{"formula": "Ga₃InSe₃S", "case": "two-dimensional structure", "xc": "optB88-vdW", "ionization potential [eV]": 5.9}
{"formula": "Ca2MnSbO6", "sg": "C2/m", "case": "neutral Mn-on-Ca antisite, 40-atom cell", "xc": "PBEsol", "remark": "not the ground state", "net spin moment of the cell [μB]": 21, "largest spin moment on one atom [μB]": 4.221}
{"formula": "O₂I", "sg": "P2₁/c, monoclinic", "case": "neutral oxygen monovacancy (VO) (site 1 of 4), O-rich case, periodic cell with 24 atoms", "xc": "rVV10", "defect formation energy [eV]": 1.5}
{"formula": "Co6Ga5Al", "sg": "Cmmm", "xc": "PBEsol", "density of states within about 0.4 eV of the Fermi level [states/eV per atom]": 0.603, "shear modulus (Hill average) [GPa]": 82.31, "Young's modulus (Hill average) [GPa]": 217.2, "Poisson's ratio (Hill average)": 0.319, "longitudinal speed of sound in a polycrystal [km/s]": 5.923, "transverse speed of sound in a polycrystal [km/s]": 3.051}